{"formula": "Mg6Cu16Si7-type Ni16Nb6Ge7", "xc": "r²SCAN", "r.m.s. velocity on the Fermi surface [10⁵ m/s]": 1.58, "ħω_p,a [eV]": 1.80, "plasma frequency for light polarized along b [eV]": 1.80, "ħω_p,c [eV]": 1.80}
{"formula": "Y-Sc-Ni compound YSc3Ni4", "sg": "R-3m, No. 166", "xc": "r²SCAN", "r.m.s. velocity on the Fermi surface [10⁵ m/s]": 4.52, "ħω_p,a [eV]": 4.76, "plasma frequency for light polarized along b [eV]": 4.76, "ħω_p,c [eV]": 4.42}
{"formula": "Mn-Co-Ga compound Mn3Co4Ga", "sg": "I4/mmm, No. 139", "xc": "r²SCAN", "r.m.s. velocity on the Fermi surface [10⁵ m/s]": 2.50, "ħω_p,a [eV]": 3.00, "plasma frequency for light polarized along b [eV]": 3.00, "ħω_p,c [eV]": 2.57}
{"formula": "Y-Co-Al compound Y2CoAl8", "sg": "P4/mmm, No. 123", "xc": "r²SCAN", "r.m.s. velocity on the Fermi surface [10⁵ m/s]": 6.95, "ħω_p,a [eV]": 5.16, "plasma frequency for light polarized along b [eV]": 5.16, "ħω_p,c [eV]": 2.74}
{"formula": "Fe-Al compound Fe7Al12", "sg": "P-1, No. 2", "xc": "r²SCAN", "r.m.s. velocity on the Fermi surface [10⁵ m/s]": 1.88, "ħω_p,a [eV]": 1.33, "plasma frequency for light polarized along b [eV]": 1.92, "ħω_p,c [eV]": 1.38}
{"formula": "Lu-Th-Ir compound LuThIr4", "sg": "F-43m, No. 216", "xc": "r²SCAN", "r.m.s. velocity on the Fermi surface [10⁵ m/s]": 3.51, "ħω_p,a [eV]": 3.48, "plasma frequency for light polarized along b [eV]": 3.48, "ħω_p,c [eV]": 3.48}
{"formula": "Fe-Co compound Fe2Co13", "sg": "P-1, No. 2", "xc": "r²SCAN", "r.m.s. velocity on the Fermi surface [10⁵ m/s]": 5.19, "ħω_p,a [eV]": 6.54, "plasma frequency for light polarized along b [eV]": 6.52, "ħω_p,c [eV]": 6.54}
{"formula": "Ti-W compound TiW8", "sg": "R-3, No. 148", "xc": "r²SCAN", "r.m.s. velocity on the Fermi surface [10⁵ m/s]": 7.46, "ħω_p,a [eV]": 5.98, "plasma frequency for light polarized along b [eV]": 5.98, "ħω_p,c [eV]": 6.05}
{"formula": "Mn2Al5", "sg": "P63/mmc", "xc": "r²SCAN", "r.m.s. velocity on the Fermi surface [10⁵ m/s]": 2.80, "ħω_p,a [eV]": 1.92, "plasma frequency for light polarized along b [eV]": 1.92, "ħω_p,c [eV]": 2.05}
{"formula": "Os-Al compound OsAl6", "sg": "Cmcm, No. 63", "xc": "r²SCAN", "r.m.s. velocity on the Fermi surface [10⁵ m/s]": 5.07}
{"formula": "Sc-Fe-Al compound Sc4FeAl3", "sg": "Im-3m, No. 229", "xc": "r²SCAN", "r.m.s. velocity on the Fermi surface [10⁵ m/s]": 3.53, "ħω_p,a [eV]": 2.88, "plasma frequency for light polarized along b [eV]": 2.88, "ħω_p,c [eV]": 2.88}
{"formula": "tantalum nickel germanide (Ta2Ni3Ge)", "sg": "P63/mmc, No. 194", "xc": "r²SCAN", "r.m.s. velocity on the Fermi surface [10⁵ m/s]": 3.19, "ħω_p,a [eV]": 2.80, "plasma frequency for light polarized along b [eV]": 2.80, "ħω_p,c [eV]": 3.89}
{"formula": "MnP-type IrSi", "sg": "Pnma, No. 62", "xc": "r²SCAN", "r.m.s. velocity on the Fermi surface [10⁵ m/s]": 4.96, "ħω_p,a [eV]": 1.84, "plasma frequency for light polarized along b [eV]": 5.66, "ħω_p,c [eV]": 2.95}
{"formula": "Sc-Zn-Al compound Sc4ZnAl3", "sg": "R-3m, No. 166", "xc": "r²SCAN", "r.m.s. velocity on the Fermi surface [10⁵ m/s]": 4.52, "ħω_p,a [eV]": 3.51, "plasma frequency for light polarized along b [eV]": 3.51, "ħω_p,c [eV]": 3.42}
{"formula": "Th-Ni-Al compound ThNiAl", "sg": "P-62m, No. 189", "xc": "r²SCAN", "r.m.s. velocity on the Fermi surface [10⁵ m/s]": 3.61, "ħω_p,a [eV]": 2.18, "plasma frequency for light polarized along b [eV]": 2.18, "ħω_p,c [eV]": 3.44}
{"formula": "Y-Cu-Al compound YCuAl", "sg": "P-62m, No. 189", "xc": "r²SCAN", "r.m.s. velocity on the Fermi surface [10⁵ m/s]": 4.16, "ħω_p,a [eV]": 3.51, "plasma frequency for light polarized along b [eV]": 3.51, "ħω_p,c [eV]": 4.39}
{"formula": "Y-Cu-Al compound YCu6Al6", "sg": "Immm, No. 71", "xc": "r²SCAN", "r.m.s. velocity on the Fermi surface [10⁵ m/s]": 8.22}
{"formula": "Fe-Co compound FeCo2", "sg": "I4/mmm, No. 139", "xc": "r²SCAN", "r.m.s. velocity on the Fermi surface [10⁵ m/s]": 6.04, "ħω_p,a [eV]": 7.30, "plasma frequency for light polarized along b [eV]": 7.30, "ħω_p,c [eV]": 7.01}
{"formula": "SrNiAl4", "sg": "Cmcm", "xc": "r²SCAN", "r.m.s. velocity on the Fermi surface [10⁵ m/s]": 7.16, "ħω_p,a [eV]": 6.08, "plasma frequency for light polarized along b [eV]": 3.42, "ħω_p,c [eV]": 4.55}
{"formula": "HfCrAl6", "sg": "P4/mmm", "xc": "r²SCAN", "r.m.s. velocity on the Fermi surface [10⁵ m/s]": 4.97, "ħω_p,a [eV]": 4.19, "plasma frequency for light polarized along b [eV]": 4.19, "ħω_p,c [eV]": 2.24}
{"formula": "Mn-Ir-Ga compound MnIr4Ga3", "sg": "Pmmm, No. 47", "xc": "r²SCAN", "r.m.s. velocity on the Fermi surface [10⁵ m/s]": 5.83, "ħω_p,a [eV]": 4.36, "plasma frequency for light polarized along b [eV]": 2.77, "ħω_p,c [eV]": 3.14}
{"formula": "CsCl-type CoZr", "xc": "r²SCAN", "r.m.s. velocity on the Fermi surface [10⁵ m/s]": 5.64, "ħω_p,a [eV]": 5.11, "plasma frequency for light polarized along b [eV]": 5.11, "ħω_p,c [eV]": 5.11}
{"formula": "Sc-Al compound ScAl3", "sg": "P63/mmc, No. 194", "xc": "r²SCAN", "r.m.s. velocity on the Fermi surface [10⁵ m/s]": 6.32, "ħω_p,a [eV]": 5.03, "plasma frequency for light polarized along b [eV]": 5.03, "ħω_p,c [eV]": 5.07}
{"formula": "zirconium cobalt silicide (ZrCo2Si2)", "sg": "I4/mmm, No. 139", "xc": "r²SCAN", "r.m.s. velocity on the Fermi surface [10⁵ m/s]": 4.96, "ħω_p,a [eV]": 3.76, "plasma frequency for light polarized along b [eV]": 3.76, "ħω_p,c [eV]": 5.58}